Computed values

At the transition-state theory on rev-vdW-DF2//r2SCAN+rVV10 (no better than guessing on published processes) level, the initial uptake of MoO2Cl2 after the inhibitor pyridine (100 Pa; a full layer wherever it stays) on bare Cu(111) versus amorphous HfO2 with 6.7 OH per nm² (precursor at 10 Pa) (remark: this method missed its lab check on sticking probabilities; first steps on ideal surfaces, not a film's selectivity; one patch of a glass that a learned potential made; the limits are for a further step that takes 1 s or no time; this approach missed its lab check on selectivity) shows a lower limit of log_10[R<sub>uptake</sub>(Cu(111))/R<sub>uptake</sub>(HfO<sub>2</sub>)] at 250 °C of -6.0, a lower limit of log_10[R<sub>uptake</sub>(Cu(111))/R<sub>uptake</sub>(HfO<sub>2</sub>)] at 400 °C of -8.4, a lower limit of log_10[R<sub>uptake</sub>(Cu(111))/R<sub>uptake</sub>(HfO<sub>2</sub>)] at 550 °C of -9.5, a log10(uptake rate on Cu(111) / uptake rate on HfO<sub>2</sub>) at 250 °C, upper limit of 0.0, a log10(uptake rate on Cu(111) / uptake rate on HfO<sub>2</sub>) at 400 °C, upper limit of -0.1 and a log10(uptake rate on Cu(111) / uptake rate on HfO<sub>2</sub>) at 550 °C, upper limit of -0.1.